Simulation summary

| Crystal | System | Method | Remark | Common logarithm of the fraction of sites occupied by the intact molecule at equilibrium at 250 °C, disregarding reactions |
|---|---|---|---|---|
| clean Cu(111) surface | Si(NCO)4 adsorbed on a full inhibitor layer of butanethiol (bound by BuSH → C4H9S* + ½ H2; 6.1 per nm²), 1.48 nm² cell, gas at 10 Pa | transition-state theory on rev-vdW-DF2//r²SCAN+rVV10 | not checked against measurements; with estimated vibrations | -11.2 |
| CoSi2(111) terminating in a Si-Co-Si sandwich layer, without adsorbates | MoF6 adsorbed, 1.10 nm² cell, gas at 10 Pa | transition-state theory on r²SCAN+rVV10 | not checked against measurements; includes a rearrangement of the surface; the adsorbed molecule has a nearly broken bond | 0.0 |
| (0001) surface of wurtzite CoO bearing 5.7 bridging OH groups per square nanometre, representing cobalt native oxide | tricarbonyl(trimethylenemethane)ruthenium adsorbed on a full inhibitor layer of aniline (bound by aniline + OH* → C6H6N* + H2O; 3.6 per nm²), less one molecule per cell,, 1.40 nm² cell, gas at 10 Pa | transition-state theory on r²SCAN+rVV10 | not checked against measurements; with estimated vibrations | -7.8 |
| amorphous HfO2 with 6.7 OH per nm² | trichloro(propyl)silane adsorbed, 1.19 nm² cell, gas at 10 Pa | transition-state theory on r²SCAN+rVV10 | not checked against measurements; includes a rearrangement of the surface; one patch of a glass that a learned potential made | -6.6 |
| bare Ru(0001) | bis(cyclopentadienyl)dimethylhafnium adsorbed on a full inhibitor layer of acetic acid (bound by AcOH → C2H3O2* + ½ H2; 7.6 per nm²), 1.57 nm² cell, gas at 10 Pa | transition-state theory on r²SCAN+rVV10 | not checked against measurements; with estimated vibrations | -10.2 |
| OH-terminated amorphous SiO2 (4.1 OH nm⁻²) | dicarbonyl(methylcyclopentadienyl)(nitrosyl)molybdenum adsorbed on a full inhibitor layer of (dimethylamino)trimethylsilane (bound by SiMe3(NMe2) + H* → SiC3H9* + C2H7N; 2.8 per nm²), less one molecule per cell,, 1.45 nm² cell, gas at 10 Pa | transition-state theory on rev-vdW-DF2//r²SCAN+rVV10 | not checked against measurements; one patch of a glass that a learned potential made; the slab has a lower form; with estimated vibrations | -8.5 |
| Cu2O(100) with 5.6 bridging OH per nm² (a model of copper's native oxide), carrying the product of O-H* + MoF6 → O-MoF5* + HF | H2 adsorbed, 1.43 nm² cell, gas at 10 Pa | transition-state theory on r²SCAN+rVV10 | not checked against measurements; the precursor's own reaction is doubtful | -7.6 |
| clean TiN (100) facet | Mo(CO)6 adsorbed, 1.16 nm² cell, gas at 10 Pa | transition-state theory on rev-vdW-DF2//r²SCAN+rVV10 | not checked against measurements | -5.2 |